First-principles data

## initial complex of MoH3Cl with SiH4 on the gas-phase ligand-exchange pathway to MoH4 + SiH3Cl, triplet
ωB97X-D3(BJ) results
scissile Mo–Cl bond distance: 2.27 Å
MBO of the Mo–Cl bond that breaks in the reaction: 1.01
scissile Si–H bond distance: 1.57 Å
MBO of the Si–H bond that breaks in the reaction: 0.57
Mo–H distance (bond formed in the reaction): 1.83 Å
Mo-H Mayer bond order (bond formed by the reaction): 0.35

## pre-reactive complex for the protonolysis reaction MoCl5 + CH3CH2OH → Mo(CH3CH2O)Cl4 + HCl in the gas phase, doublet
ωB97X-D3(BJ) results
scissile Mo–Cl bond distance: 2.31 Å
MBO of the Mo–Cl bond that breaks in the reaction: 1.05
scissile H–O bond distance: 0.97 Å
MBO of the H–O bond that breaks in the reaction: 0.93
Mo–O distance (bond formed in the reaction): 2.27 Å
Mo-O Mayer bond order (bond formed by the reaction): 0.31

## the reactant complex of the gas-phase protolysis MoO2(CH3O)Cl + CH3OH → MoO2(CH3O)2 + HCl, singlet
ωB97X-D3(BJ) results
scissile Mo–Cl bond distance: 2.34 Å
MBO of the Mo–Cl bond that breaks in the reaction: 0.86
scissile H–O bond distance: 0.97 Å
MBO of the H–O bond that breaks in the reaction: 0.94
Mo–O distance (bond formed in the reaction): 2.30 Å
Mo-O Mayer bond order (bond formed by the reaction): 0.30

## an intermediate of the gas-phase ligand exchange MoO2Cl2 + BBr3 → MoO2BrCl + BBr2Cl, singlet, with both the old and the new bonds
ωB97X-D3(BJ) results
scissile Mo–Cl bond distance: 2.58 Å
MBO of the Mo–Cl bond that breaks in the reaction: 0.53
scissile B–Br bond distance: 2.13 Å
MBO of the B–Br bond that breaks in the reaction: 0.75
Mo–Br distance (bond formed in the reaction): 2.57 Å
Mo-Br Mayer bond order (bond formed by the reaction): 0.69

## transition state of the gas-phase ligand exchange MoCp2Cl2 + SiH3N(CH3)2 → Mo(N(CH3)2)Cp2Cl + SiH3Cl, singlet path, step 2 of 2
ωB97X-D3(BJ) results
scissile Mo–Cl bond distance: 3.56 Å
MBO of the Mo–Cl bond that breaks in the reaction: 0.06
scissile Si–N bond distance: 2.03 Å
MBO of the Si–N bond that breaks in the reaction: 0.65
Mo–N distance (bond formed in the reaction): 2.37 Å
Mo-N Mayer bond order (bond formed by the reaction): 0.49

## the transition state of the gas-phase reaction MoCl5 + SiH3OH → Mo(OSiH3)Cl4 + HCl, doublet path; second reactant: a molecular model of a lone silanol, in its smallest model; surface modeled: silica
ωB97X-D3(BJ) results
length of the Mo-Cl bond being cleaved: 2.62 Å
order of the breaking molybdenum-chlorine bond from Mayer analysis: 0.58
length of the H-O bond being cleaved: 1.29 Å
order of the breaking hydrogen-oxygen bond from Mayer analysis: 0.30
forming Mo–O bond length: 1.97 Å
Mayer's bond order for the nascent molybdenum-oxygen bond: 0.67